Compound, System, Functional, Remark, Result
"4H-SiC(0001), with one OH on each top Si atom", "Mo atom (in ClMoO2; bonded to 2 O and Cl, and to 3 O of the surface) of the adsorbed product of the step O-H* + MoO2Cl2 → O-MoO2Cl* + HCl, coverage 1.02 per nm²", r2SCAN+rVV10, an idealized termination; the product may have lower forms, shortest Mo-O bond distance 1.68 Å; Mo-O bond length (max) 1.69 Å; d(Mo–Cl) 2.34 Å; shortest Mo(adsorbate)–O(surface) bond length 1.92 Å; longest adsorbate–surface Mo–O bond 2.51 Å; height above the topmost non-hydrogen atom of the adsorbate-free surface 1.5 Å
"p(2×1)-O/Mo(110) (0.5 ML, threefold hollow)", "surface Mo atom (bonded to 2 O and 10 Mo, and to Ru of the adsorbate; 1.1 Å below the adsorbate-free surface's top heavy atom) beside intact adsorbed (benzene)(1,3-cyclohexadiene)ruthenium, areal coverage of 0.89 per square nanometer", r2SCAN+rVV10, "partly dissociated, with a bond stretched by over 18%; at best metastable, as a reacted form is lower", shortest Mo-O bond distance 2.03 Å; Mo-O bond length (max) 2.10 Å; shortest Mo–Mo bond length 2.57 Å; longest Mo–Mo bond 3.14 Å; molybdenum–ruthenium bond distance to the adsorbate 2.72 Å
"fluorinated wurtzite ZnO(10-10), with 11.9 F per nm²", "Mo atom (in ClMoO2; bonded to 2 O and Cl, and to O and F of the surface) of reacted MoO2Cl2 (split into ClMoO2 (on F, O and Zn) and Cl (on Zn)), areal coverage of 0.75 per square nanometer", r2SCAN+rVV10, "the surface is metastable, as it has a lower form; other products may be lower", shortest Mo-O bond distance 1.67 Å; Mo-O bond length (max) 1.74 Å; d(Mo–Cl) 2.28 Å; bond length between adsorbate Mo and surface O 1.90 Å; bond length between adsorbate Mo and surface F 2.25 Å; height above the topmost non-hydrogen atom of the adsorbate-free surface 0.1 Å